Computed values

Calculations on tetragonal ferrous tantalate [#136] with DFT (r2SCAN) (remark: the magnetic order is undecided) yield a net moment of 0.44 μB per atom.